First-principles data

r2SCAN+rVV10 run on Cd0.75Zn0.25SnAs2 (space group I-42d), random-alloy phase finished: volume per atom = 27 Å³/atom
r2SCAN with HSE06 band edges run on AlCOSc (space group P6_3mc), point defect V_C, in the growth that favours it most (remark: further charges may be stable) finished: formation energy (charge +2, Fermi level at VBM) = -0.75 eV, formation energy (charge +1, Fermi level at VBM) = 0.85 eV
r2SCAN+rVV10 with HSE06 band edges run on BiInS2Te (space group P2_1/m), point defect Bi_In (remark: further charges may be stable) finished: zero-phonon line for hole capture in charge state +1 = 0.90 eV, Franck–Condon relaxation energy on hole trapping by the +1 charge state = 0.74 eV, average phonon energy for hole capture in charge state +1 = 13 meV, Huang–Rhys factor (lower bound) for hole capture in the +1 charge state = 55.2, classical barrier ΔEb for non-radiative hole capture in the +1 charge state = 0.01 eV
r2SCAN with HSE06 band edges run on germanium-I, point defect S_Ge (remark: further charges may be stable) finished: spectral width of the emission at T = 300 K (h⁺ capture, initial q = 0) = 0.19 eV
r2SCAN+rVV10 with HSE06 band edges run on Mo2O11Ta2 (space group R-3m), point defect V_O, site 18h at 0.16 0.84 0.08 (remark: further charges may be stable) finished: (2+/+) CTL above the VBM = 3.30 eV, (2+/+) CTL below the CBM = 0.73 eV
DFT (r2SCAN) run on AlLa3S7V (space group P6_3), (11-20) surface plane, La termination above LaS2 finished: surface energy = 0.8 J/m^2
hybrid DFT (HSE06) run on GaSe (gallium(II) selenide) (space group C2/m), point defect F_Se, site 4i at 0.34 0 0.94 finished: (+/−) CTL above the VBM = 1.34 eV, (+/−) CTL below the CBM = 0.81 eV
r2SCAN+rVV10 run on BiO(NO3) (bismuthyl nitrate) (space group Pcca), self-trapped electron polaron finished: self-trapping energy EST = 0.71 eV, level position below the CBM = 2.25 eV, lattice distortion energy = 1.54 eV, hopping barrier = 0.45 eV